Compound	System	Functional	Remark	Result
bare Cu(111)	ordered monolayer of the phosphonic acid C18H39O3P (R-PO(OH)2 → RPO3* + H2, R = octadecyl), 3.64 molecules per nm², 1 per cell	optB88-vdW on rev-vdW-DF2 geometries	not checked against measurements	monolayer formation energy per molecule from the uncoated substrate and the vapor (negative values favorable) -2.41 eV
bare W(110)	ordered monolayer of the phosphonic acid C2H7O3P (R-PO(OH)2 → RPO3H* + ½ H2, R = ethyl), 4.04 molecules per nm², 2 per cell	r2SCAN+rVV10 on rev-vdW-DF2 geometries	not checked against measurements	monolayer formation energy per molecule from the uncoated substrate and the vapor (negative values favorable) -3.05 eV; work function of the unfunctionalized surface 5.02 eV
bare m-HfO$_{2}$(-111) surface	ordered monolayer of the phosphonic acid C11H25O3P (R-PO(OH)2 → RPO3H* + H*, R = undecyl, H* on a surface anion), 2.29 × 10¹⁴ molecules/cm², 1 per cell	optB88-vdW on rev-vdW-DF2 geometries	not checked against measurements; protons moved, so the layer isn't quite the equation's product	monolayer formation energy per molecule from the uncoated substrate and the vapor (negative values favorable) -4.75 eV
surface-hydroxylated alpha-Al$_{2}$O$_{3}$(0001) with bridged OH groups at an areal density of 15.3 nm⁻²	ordered monolayer of the aminosilane C14H16F17NSi (O-H* + R-SiMe2(NMe2) → O-SiMe2R* + HNMe2, R = 1H,1H,2H,2H-perfluorodecyl), 2.56 × 10¹⁴ molecules/cm², 2 per cell	optB88-vdW on rev-vdW-DF2 geometries	not checked against measurements	monolayer formation energy per molecule from the uncoated substrate and the vapor (negative values favorable) -1.49 eV
clean anatase TiO$_{2}$(101) surface	ordered monolayer of the sulfonic acid C4H10O3S (R-SO3H → RSO3* + H*, R = butyl, H* on a surface anion), 3.45 × 10¹⁴ molecules/cm², 2 per cell	BEEF-vdW on rev-vdW-DF2 geometries	not checked against measurements	monolayer formation energy per molecule from the uncoated substrate and the vapor (negative values favorable) -1.65 eV